First-principles data

Ra2CeO4 (space group I4/mmm) | r2SCAN | ΔH_f -3.14 eV/atom
monoclinic BaLa₂Cl₈ (space group C2/m, No. 12) | r2SCAN | ΔH_f -2.81 eV/atom
monoclinic Rb₃TlY₂O₆ (space group C2/m, No. 12) | r2SCAN | ΔH_f -2.32 eV/atom
monoclinic germanium arsenide (GeAs) (space group C2, No. 5) | r2SCAN+rVV10 | ΔH_f 0.06 eV/atom
monoclinic BiFeO₄ (space group P2/c, No. 13) | r2SCAN | ΔH_f -1.20 eV/atom
cubic LiIn₂ (space group F4̄3m, No. 216) | r2SCAN | ΔH_f -0.22 eV/atom
triclinic Li₄Ca₃Si₂N₆ (space group P1̄, No. 2) | r2SCAN | ΔH_f -1.15 eV/atom
hexagonal CuNb₃Se₆ (space group P6₃22, No. 182) | r2SCAN+rVV10 | ΔH_f -0.86 eV/atom